NH₂ on the Ru(10-15) surface at a 2,3-dimethyl-1,3-butadiene precoverage of 1.2 molecules nm⁻², 1.69 nm² cell, dmbd: 2,3-dimethylbutadiene / RPBE//rev-vdW-DF2 (remark: the same calculation in rev-vdW-DF2 missed its lab check on clean surfaces; the clean surface's cell may differ in width) / change in E_ads with respect to the pristine surface (positive = less strongly bound): 0.04 eV
NH₂NH* on PhEt-covered Mo(321) (1.2 PhEt nm⁻²), 1.67 nm² cell, PhEt: ethylbenzene / RPBE//rev-vdW-DF2 (remark: the same calculation in rev-vdW-DF2 missed its lab check on clean surfaces; the clean surface's cell may differ in width) / change in E_ads with respect to the pristine surface (positive = less strongly bound): 0.20 eV